Computed values

Q: What does r²SCAN+rVV10 give for Sr2InNpS6 [P2_1/c, no. 14]?
A: The VBM offset between the two spin channels is 0.59 eV and the energy of the other spin channel's band edge above the conduction band minimum is 1.06 eV.

Q: What does r2SCAN give for Am(CN2)Cl [P2_1/m, no. 11]?
A: The VBM offset between the two spin channels is 1.08 eV and the energy of the other spin channel's band edge above the conduction band minimum is 2.66 eV.

Task: estimate the r2SCAN result for Sr2AgF6 [P-1, no. 2].
Answer: VBM offset between the two spin channels 0.15 eV and energy of the other spin channel's band edge above the conduction band minimum 3.97 eV

Q: What does r²SCAN+U give for Fe7O8 [P-1, no. 2]?
A: The VBM offset between the two spin channels is 0.09 eV and the energy of the other spin channel's band edge above the conduction band minimum is 0.41 eV.

Q: What does r²SCAN+U give for Co2Mn3Ti(PO4)6 [P1, no. 1]?
A: The VBM offset between the two spin channels is 0.05 eV and the energy of the other spin channel's band edge above the conduction band minimum is 0.82 eV.

Task: estimate the r²SCAN+U result for ZnIn2VO6 [P1, no. 1].
Answer: VBM offset between the two spin channels 1.12 eV and energy of the other spin channel's band edge above the conduction band minimum 0.51 eV

Task: estimate the r²SCAN+U result for Cu2Mn3O8 [C2, no. 5].
Answer: VBM offset between the two spin channels 0.16 eV and energy of the other spin channel's band edge above the conduction band minimum 0.93 eV

Q: What does r²SCAN+U+rVV10 give for AgVBr4 [C2/c, no. 15]?
A: The VBM offset between the two spin channels is 0.06 eV and the energy of the other spin channel's band edge above the conduction band minimum is 1.29 eV.

Q: What does r²SCAN+U+rVV10 give for NiFeCl5 [C2/c]?
A: The VBM offset between the two spin channels is 0.22 eV and the energy of the other spin channel's band edge above the conduction band minimum is 1.07 eV.

Q: What does r²SCAN+rVV10 give for Cs2Ag2Ni(SCN)6·2H2O [P2_1/c, no. 14]?
A: The VBM offset between the two spin channels is 0.02 eV and the energy of the other spin channel's band edge above the conduction band minimum is 1.07 eV.

Q: What does r²SCAN+U give for Tl3Cd2VF9 [P-3m1, no. 164]?
A: The VBM offset between the two spin channels is 3.90 eV and the energy of the other spin channel's band edge above the conduction band minimum is 0.05 eV.

Q: What does r²SCAN+U give for YCoB5O10 [P21/c]?
A: The VBM offset between the two spin channels is 0.10 eV and the energy of the other spin channel's band edge above the conduction band minimum is 2.01 eV.

Task: estimate the r²SCAN+U result for Ti7Cl16 [P2_1/c, no. 14].
Answer: VBM offset between the two spin channels 0.25 eV and energy of the other spin channel's band edge above the conduction band minimum 1.23 eV

Q: What does r²SCAN+U give for GeV3O9 [Cc, no. 9]?
A: The VBM offset between the two spin channels is 2.11 eV and the energy of the other spin channel's band edge above the conduction band minimum is 0.28 eV.

Q: What does r2SCAN give for KNaRuF6 [P-31c, no. 163]?
A: The VBM offset between the two spin channels is 0.72 eV and the energy of the other spin channel's band edge above the conduction band minimum is 1.91 eV.

Task: estimate the r2SCAN result for LaCeMn2Sb2O2 [P4mm, no. 99].
Answer: VBM offset between the two spin channels 0.45 eV and energy of the other spin channel's band edge above the conduction band minimum 0.03 eV

Q: What does r²SCAN+rVV10 give for Tl4NpS4 [C2/m, no. 12]?
A: The VBM offset between the two spin channels is 0.35 eV and the energy of the other spin channel's band edge above the conduction band minimum is 0.59 eV.

Task: estimate the r²SCAN+U result for CoMn(PO4)2 [P1, no. 1].
Answer: VBM offset between the two spin channels 0.80 eV and energy of the other spin channel's band edge above the conduction band minimum 0.30 eV

Q: What does r²SCAN+U give for KMnCrF6 [P-31c]?
A: The VBM offset between the two spin channels is 2.96 eV and the energy of the other spin channel's band edge above the conduction band minimum is 0.86 eV.

Task: estimate the r2SCAN result for BaEu(OH)2Cl2 [P3m1, no. 156].
Answer: VBM offset between the two spin channels 4.76 eV and energy of the other spin channel's band edge above the conduction band minimum 0.16 eV

Task: estimate the r²SCAN+U result for NaMgMoF6 [P-31c, no. 163].
Answer: VBM offset between the two spin channels 2.89 eV and energy of the other spin channel's band edge above the conduction band minimum 0.00 eV

Q: What does r2SCAN give for EuAl2S4 [Cccm, no. 66]?
A: The VBM offset between the two spin channels is 2.77 eV and the energy of the other spin channel's band edge above the conduction band minimum is 0.40 eV.

Q: What does r2SCAN give for La6CoSn2S14 [P3]?
A: The VBM offset between the two spin channels is 0.00 eV and the energy of the other spin channel's band edge above the conduction band minimum is 0.87 eV.

Task: estimate the r²SCAN+U result for Na4Al3Cr(P2O7)4 [P1, no. 1].
Answer: VBM offset between the two spin channels 0.60 eV and energy of the other spin channel's band edge above the conduction band minimum 0.82 eV

Q: What does r²SCAN+U give for TlMoF6 [C2/m, no. 12]?
A: The VBM offset between the two spin channels is 1.51 eV and the energy of the other spin channel's band edge above the conduction band minimum is 0.54 eV.

Q: What does r²SCAN+U give for GdCrVO6 [Cc]?
A: The VBM offset between the two spin channels is 1.03 eV and the energy of the other spin channel's band edge above the conduction band minimum is 0.85 eV.

Task: estimate the r²SCAN+rVV10 result for C12H12CuN4O4 [C2/c, no. 15].
Answer: VBM offset between the two spin channels 0.12 eV and energy of the other spin channel's band edge above the conduction band minimum 1.32 eV

Q: What does r²SCAN+U give for BaMgCrF7 [P2_1/c, no. 14]?
A: The VBM offset between the two spin channels is 1.46 eV and the energy of the other spin channel's band edge above the conduction band minimum is 0.91 eV.

Q: What does r2SCAN give for CaLaPuN3 [P21/m]?
A: The VBM offset between the two spin channels is 0.96 eV and the energy of the other spin channel's band edge above the conduction band minimum is 0.25 eV.

Task: estimate the r²SCAN+U result for NiFeCrO4 [P21].
Answer: VBM offset between the two spin channels 0.11 eV and energy of the other spin channel's band edge above the conduction band minimum 0.54 eV

Task: estimate the r²SCAN+rVV10 result for C32H28Co3N6O10 [P-1, no. 2].
Answer: VBM offset between the two spin channels 0.24 eV and energy of the other spin channel's band edge above the conduction band minimum 0.10 eV

Task: estimate the r²SCAN+U result for CaCrF4 [I4/mcm, no. 140].
Answer: VBM offset between the two spin channels 4.12 eV and energy of the other spin channel's band edge above the conduction band minimum 0.22 eV